DFT results

When Si on Hf's site next to Y on Hf's site in monoclinic HfO2 in P21/c (charge 0, spin 1/2, about C1 symmetry, nucleus: Hf with 7 O at 2.01 to 2.27 Å, 2.12 Å from the atom with the most spin) is calculated with HSE (remark: a lower, rearranged state exists; the isotropic part lacks core polarization), the smallest-magnitude principal value of the ¹⁷⁷Hf hyperfine tensor is -20.5 MHz, the principal component of A(¹⁷⁷Hf) with the second-largest magnitude is -22.2 MHz and the ¹⁷⁷Hf HFC principal value A_ii (greatest in magnitude) is -23.7 MHz.